Computed values

Crystal & Space group & System & Functional & Result & experimental value \\
\hline
Li2Ni2N & P4/mmm & - & r2SCAN meta-GGA & ρ_calc 4.54 g/cc; energy relative to competing phases 55 meV atom⁻¹; cohesive energy Ec 3.72 eV/atom; density of states at the Fermi level 0.39 per eV per atom & - \\
parkerite-type Pd3Bi2Se2 & - & ISPIN = 1 & r2SCAN+rVV10 & ρ_calc 9.76 g/cc; cohesive energy Ec 3.79 eV/atom; density of states at the Fermi level 0.281 per eV per atom & - \\
Cd3Ga2Ge3O12 garnet & - & - & r2SCAN meta-GGA & ρ_calc 6.46 g/cc; energy relative to competing phases -30 meV atom⁻¹; cohesive energy Ec 4.52 eV/atom & - \\
Y3VO6 & Cmc21 & - & r2SCAN+U & ρ_calc 5.13 g/cc; energy relative to competing phases 70 meV atom⁻¹ & - \\
ordered CdSe0.2S0.8 & No. 160 & - & r2SCAN meta-GGA & ρ_calc 4.90 g/cc; energy relative to competing phases 7 meV atom⁻¹; cohesive energy Ec 2.76 eV/atom & - \\
Ca3ZnO & No. 167 & - & r2SCAN+rVV10 & ρ_calc 3.06 g/cc; energy relative to competing phases 52 meV atom⁻¹; cohesive energy Ec 3.59 eV/atom; density of states at the Fermi level 0.53 per eV per atom & - \\
Ba4Cu2O7 & No. 14 & - & r2SCAN+U & ρ_calc 6.26 g/cc; energy relative to competing phases -11 meV atom⁻¹ & - \\
Sr4HfO6 & No. 167 & - & r2SCAN meta-GGA & ρ_calc 6.02 g/cc; energy relative to competing phases 66 meV atom⁻¹; cohesive energy Ec 6.00 eV/atom & - \\
CuCd2GaTe4 & I-4 & - & r2SCAN+rVV10 & ρ_calc 5.90 g/cc; energy relative to competing phases 12 meV atom⁻¹; cohesive energy Ec 2.87 eV/atom & - \\
AcGaO3 & No. 221 & - & r2SCAN meta-GGA & ρ_calc 9.31 g/cc; energy relative to competing phases -42 meV atom⁻¹; cohesive energy Ec 5.91 eV/atom & - \\
KSbP2Se6 & No. 4 & - & r2SCAN+rVV10 & ρ_calc 4.21 g/cc; energy relative to competing phases -26 meV atom⁻¹; cohesive energy Ec 3.15 eV/atom & - \\
Sc3N2S & No. 164 & - & r2SCAN meta-GGA & ρ_calc 4.06 g/cc; energy relative to competing phases 29 meV atom⁻¹; cohesive energy Ec 6.23 eV/atom; density of states at the Fermi level 0.20 per eV per atom & - \\
Ta3Al & No. 223 & - & revTPSS & ρ_calc 13.86 g/cc; density of states at the Fermi level 1.47 per eV per atom & - \\
Tb2NCl2 & No. 164 & - & r2SCAN+D4 & ρ_calc 6.43 g/cc; energy relative to competing phases -27 meV atom⁻¹; density of states at the Fermi level 0.24 per eV per atom & - \\
MgHgSeS & P3m1 & - & r2SCAN+rVV10 & ρ_calc 5.43 g/cc; energy relative to competing phases 99 meV atom⁻¹; cohesive energy Ec 2.96 eV/atom & - \\
HfTa2P & No. 82 & - & r2SCAN meta-GGA & ρ_calc 13.91 g/cc; energy relative to competing phases 67 meV atom⁻¹; cohesive energy Ec 7.15 eV/atom; density of states at the Fermi level 0.59 per eV per atom & - \\
Zr3GeO8 & No. 121 & - & r2SCAN meta-GGA & ρ_calc 5.97 g/cc; energy relative to competing phases 2 meV atom⁻¹; cohesive energy Ec 6.91 eV/atom & - \\
BiIn3S6 & No. 11 & - & r2SCAN+rVV10 & ρ_calc 5.36 g/cc; energy relative to competing phases 25 meV atom⁻¹; cohesive energy Ec 3.55 eV/atom & - \\
Hf6C5O & No. 12 & - & r2SCAN meta-GGA & ρ_calc 12.81 g/cc; energy relative to competing phases -4 meV atom⁻¹; cohesive energy Ec 8.01 eV/atom; density of states at the Fermi level 0.18 per eV per atom & - \\
Ba3GaGe3 & No. 44 & - & r2SCAN meta-GGA & ρ_calc 5.39 g/cc; energy relative to competing phases 12 meV atom⁻¹; cohesive energy Ec 3.61 eV/atom; density of states at the Fermi level 0.38 per eV per atom & - \\
ordered Ba1.5Sr1.5BiN & No. 194 & - & r2SCAN+rVV10 & ρ_calc 6.06 g/cc; energy relative to competing phases 11 meV atom⁻¹; cohesive energy Ec 3.81 eV/atom & - \\
NbCuGa & No. 38 & - & r2SCAN meta-GGA & ρ_calc 8.72 g/cc; energy relative to competing phases 52 meV atom⁻¹; cohesive energy Ec 4.65 eV/atom; density of states at the Fermi level 0.36 per eV per atom & - \\
CaPd2Au3 & No. 191 & - & r2SCAN meta-GGA & ρ_calc 11.95 g/cc; energy relative to competing phases 7 meV atom⁻¹; cohesive energy Ec 3.90 eV/atom; density of states at the Fermi level 0.26 per eV per atom & - \\
TiGe & Pnma & - & r2SCAN meta-GGA & ρ_calc 6.28 g/cc; energy relative to competing phases 35 meV atom⁻¹; cohesive energy Ec 4.91 eV/atom; density of states at the Fermi level 0.22 per eV per atom & TiGe (orthorhombic, Pmm2): density = 5.86 g/cm³ \\